Simulation summary

C on O's site with added F near the interface of amorphous SiO2 on amorphous InGaZnO4 (model 2), 6.6 Å into the amorphous InGaZnO4 from interface 1 by r2SCAN (remark: one site in one model; includes a wider rearrangement of the stack; an unsure charge correction; not checked against measurements) → E_bind of F (isolated-atom reference, positive = stable against loss of the atom), same charge +3 with and without the atom 5.89 eV, Eb(F) at EF = EV of a-InGaZnO4 (vs. free F atom, Eb > 0 means bound) 2.55 eV, energy released on binding a free F atom, with the Fermi level at mid-gap of amorphous InGaZnO4 3.31 eV, fluorine binding energy (positive when bound, relative to the free atom) for EF at the bottom of the conduction band of amorphous InGaZnO4 4.06 eV
oxygen vacancy with incorporated fluorine near the interface between amorphous Al2O3 and the amorphous InGaZnO4 beneath it, z = 1.6 Å into amorphous InGaZnO4, with z = 0 at interface 2 by HISS (remark: one site in one model; includes a wider rearrangement of the stack; not checked against measurements) → E_bind of F (isolated-atom reference, positive = stable against loss of the atom), same charge +1 with and without the atom 5.83 eV